First-principles data

CaNb2Pt2 in I4/mmm by rVV10 => calculated energy gap 0.0 eV